First-principles data

Q: What does r²SCAN+rVV10 give for a single Al atom on free-standing graphene with a three-atom vacancy (at its final position after adsorption) (remark: this method missed its lab check)?
A: The distance from the sheet's mid-plane is 0.20 Å.

Task: estimate the r²SCAN+rVV10 result for one Ni atom on free-standing graphene with a single C vacancy (at the transition state for passing through).
Answer: distance from the sheet's mid-plane 0.13 Å, Bader charge of Ni 0.55 e, Hirshfeld moment of Ni 0.00 μB, net spin moment 0 μB, shortest Ni-C distance 1.69 Å and deformation energy of the sheet 1.47 eV

Task: estimate the r²SCAN+rVV10 result for one Kr atom on free-standing monolayer h-BN with a six-atom hole (one ring) whose 6 rim atoms each carry one H (in its physisorption well).
Answer: distance from the sheet's mid-plane 2.70 Å, lateral distance from the defect's centre 0.09 Å, Bader charge of Kr 0.00 e, shortest distance from the guest Kr to the sheet's H 3.30 Å, largest displacement of an atom of the sheet 0.21 Å and net spin moment 0.00 μB

Task: estimate the r²SCAN+rVV10 result for an isolated Cr atom on suspended single-layer h-BN containing a hexavacancy (one hexagonal ring removed) (at its final position after adsorption) (remark: this method missed its lab check).
Answer: distance from the sheet's mid-plane 0.01 Å

Q: What does r²SCAN+rVV10 give for Ta adatom on free-standing 1H-WSe2 monolayer with a WSe_6 vacancy, one W removed with all six nearest Se (at its final position after adsorption) (remark: this method missed its lab check)?
A: The distance from the sheet's mid-plane is 0.56 Å.

Task: estimate the r²SCAN+rVV10 result for Mo adatom on free-standing graphene with a divacancy having 4 edge C atoms substituted by O (at its final position after adsorption) (remark: this method missed its lab check).
Answer: distance from the sheet's mid-plane 0.39 Å

Q: What does r²SCAN+rVV10 give for one Cs atom on free-standing pristine monolayer 1T-PtSe2 (where it lands) (remark: this method missed its lab check)?
A: The distance from the sheet's mid-plane is 4.20 Å.

Q: What does r²SCAN+rVV10 give for lone Ca atom on a substrate-free pristine 1T-PtSe2 single layer (at its final position after adsorption) (remark: this method missed its lab check)?
A: The distance from the sheet's mid-plane is 2.73 Å.

Q: What does r²SCAN+rVV10 give for a single Sb atom on freestanding graphene with a four-atom vacancy (one C atom and its three neighbours missing) (transition-state structure for through-plane migration across the sheet)?
A: The distance from the sheet's mid-plane is 0.00 Å, the Bader charge of Sb is 1.19 e, the shortest Sb-C distance is 1.97 Å and the deformation energy of the sheet is 2.46 eV.

Q: What does r²SCAN+rVV10 give for one V atom on free-standing monolayer h-BN with a four-atom hole (one B and its three neighbours) (where it lands) (remark: this method missed its lab check)?
A: The distance from the sheet's mid-plane is 0.00 Å.

Task: estimate the r²SCAN+rVV10 result for one Ga atom on free-standing monolayer graphene with a V2 defect singly H-terminated at all 4 rim sites (transition-state structure for through-plane migration across the sheet).
Answer: distance from the sheet's mid-plane 1.37 Å, Bader charge of Ga 0.71 e, Hirshfeld moment of Ga 0.34 μB, net spin moment 1 μB, shortest Ga-C distance 2.05 Å and deformation energy of the sheet 3.64 eV

Q: What does r²SCAN+rVV10 give for one Na atom on suspended single-layer 1H-WSe2 with two vertically aligned Se vacancies, one per face (at its final position after adsorption) (remark: this method missed its lab check)?
A: The distance from the sheet's mid-plane is 2.85 Å.

Task: estimate the r²SCAN+rVV10 result for Zn adatom on free-standing 1H-WS2 monolayer with a W monovacancy (at its final position after adsorption) (remark: this method missed its lab check).
Answer: distance from the sheet's mid-plane 0.00 Å

Task: estimate the r²SCAN+rVV10 result for lone gold adatom on suspended monolayer graphene with a subnanometre pore of one missing C6 ring, its 6 rim atoms replaced by nitrogen (at its final position after adsorption) (remark: this method missed its lab check).
Answer: distance from the sheet's mid-plane 0.00 Å

Q: What does r²SCAN+rVV10 give for one Ir atom adsorbed on 2% biaxially tensile-strained free-standing pristine monolayer h-BN (at its final position after adsorption) (remark: this method missed its lab check)?
A: The distance from the sheet's mid-plane is 1.90 Å.

Q: What does r²SCAN+rVV10 give for Y (single atom) / pristine free-standing graphene (transition-state structure for through-plane migration across the sheet)?
A: The distance from the sheet's mid-plane is 0.14 Å, the Bader charge of Y is 1.91 e, the Hirshfeld moment of Y is 0.01 μB, the net spin moment is 1 μB, the shortest Y-C distance is 2.14 Å and the deformation energy of the sheet is 14.86 eV.

Q: What does r²SCAN+rVV10 give for one Rh adatom on free-standing monolayer 1H-MoS2 with a 21.8° pentagon/heptagon tilt grain boundary (S-S bonded) (at its final position after adsorption) (remark: this method missed its lab check)?
A: The distance from the sheet's mid-plane is 1.29 Å.

Task: estimate the r²SCAN+rVV10 result for one Sc atom on suspended single-layer 1H-WS2 with two vertically aligned S vacancies, one per face (transition-state structure for through-plane migration across the sheet).
Answer: distance from the sheet's mid-plane 0.60 Å, Bader charge of Sc 1.33 e, Hirshfeld moment of Sc 0.05 μB, net spin moment 1 μB, shortest Sc-W distance 2.48 Å and shortest Sc-S distance 2.60 Å

Task: estimate the r²SCAN+rVV10 result for one Ti atom on free-standing monolayer 1H-MoSe2 with two Se vacancies, one in each face and as close as they can be (where it lands) (remark: this method missed its lab check).
Answer: distance from the sheet's mid-plane 1.79 Å

Q: What does r²SCAN+rVV10 give for single Sb atom on freestanding pristine monolayer GaSe (at its final position after adsorption) (remark: this method missed its lab check)?
A: The distance from the sheet's mid-plane is 5.45 Å.

Q: What does r²SCAN+rVV10 give for one Cs atom on free-standing monolayer 1H-WS2 with two S vacancies, one in each face and as close as they can be (where it lands) (remark: this method missed its lab check)?
A: The distance from the sheet's mid-plane is 3.71 Å.

Task: estimate the rev-vdW-DF2 result for Pb adatom on free-standing 1H-TaS2 monolayer with a Ta monovacancy (at its final position after adsorption) (remark: the same calculation in r2SCAN+rVV10 missed its lab check).
Answer: distance from the sheet's mid-plane 2.95 Å

Task: estimate the r²SCAN+rVV10 result for one Mo atom on free-standing monolayer 1H-WSe2 with two Se vacancies, one in each face and as close as they can be (at the transition state for passing through).
Answer: distance from the sheet's mid-plane 0.46 Å, Bader charge of Mo 0.28 e, Hirshfeld moment of Mo 1.45 μB, net spin moment 2 μB, shortest Mo-W distance 2.43 Å and shortest Mo-Se distance 2.73 Å

Task: estimate the r²SCAN+rVV10 result for single Mo atom on freestanding pristine monolayer InSe (transition-state structure for through-plane migration across the sheet) (remark: the top is a crossing of two electronic states; the highest hop lies on one face, not in the crossing).
Answer: distance from the sheet's mid-plane 3.76 Å, Bader charge of Mo 0.62 e, shortest Mo-Se distance 2.61 Å, shortest Mo-In distance 2.95 Å and deformation energy of the sheet 0.40 eV

Q: What does r²SCAN+rVV10 give for lone Sn atom on a substrate-free pristine 1T-TiS2 single layer (transition-state structure for through-plane migration across the sheet)?
A: The distance from the sheet's mid-plane is 1.08 Å, the Bader charge of Sn is 0.86 e, the Hirshfeld moment of Sn is 0.00 μB, the net spin moment is 0 μB, the shortest Sn-S distance is 2.42 Å and the shortest Sn-Ti distance is 2.60 Å.

Task: estimate the r²SCAN+rVV10 result for one K adatom on free-standing monolayer 1H-MoS2 with a 21.8° pentagon/heptagon tilt grain boundary (Mo-Mo bonded) (transition-state structure for through-plane migration across the sheet).
Answer: distance from the sheet's mid-plane 0.00 Å, Bader charge of K 0.50 e, Hirshfeld moment of K 0.00 μB, net spin moment 1 μB, shortest K-Mo distance 2.40 Å and shortest K-S distance 2.69 Å

Task: estimate the r²SCAN+rVV10 result for Ag (single atom) / pristine free-standing graphene (at its final position after adsorption) (remark: this method missed its lab check).
Answer: distance from the sheet's mid-plane 2.76 Å

Q: What does r²SCAN+rVV10 give for one Li atom on free-standing graphene with a trivacancy (where it lands) (remark: this method missed its lab check)?
A: The distance from the sheet's mid-plane is 1.12 Å.

Task: estimate the r²SCAN+rVV10 result for single Cu atom on suspended monolayer h-BN with a six-atom nanopore (one ring missing), 6 rim atoms each saturated by one H (at its final position after adsorption) (remark: this method missed its lab check).
Answer: distance from the sheet's mid-plane 1.64 Å

Q: What does r²SCAN+rVV10 give for one sodium atom on an unsupported 1H-MoS2 monolayer with two neighbouring columns of sulfur removed (transition-state structure for through-plane migration across the sheet)?
A: The distance from the sheet's mid-plane is 0.00 Å, the Bader charge of Na is 0.77 e, the Hirshfeld moment of Na is 0.04 μB, the net spin moment is 1 μB, the shortest Na-Mo distance is 2.36 Å and the shortest Na-S distance is 2.73 Å.

Q: What does r²SCAN+rVV10 give for one Ir atom on free-standing monolayer graphene with a V2 defect singly H-terminated at all 4 rim sites (transition-state structure for through-plane migration across the sheet)?
A: The distance from the sheet's mid-plane is 0.50 Å, the Bader charge of Ir is 0.46 e, the Hirshfeld moment of Ir is 0.35 μB, the net spin moment is 1 μB, the shortest Ir-H distance is 1.88 Å and the shortest Ir-C distance is 2.08 Å.

Q: What does r²SCAN+rVV10 give for one Ti atom on free-standing pristine graphene sheet under 4% biaxial tension (transition-state structure for through-plane migration across the sheet)?
A: The distance from the sheet's mid-plane is 0.41 Å, the Bader charge of Ti is 1.67 e, the Hirshfeld moment of Ti is 0.58 μB, the net spin moment is 2 μB, the shortest Ti-C distance is 1.94 Å and the deformation energy of the sheet is 11.79 eV.